Computed values

r2SCAN gives Ta3Re2 in I4/mmm a volume of 16.5 Å^3/atom.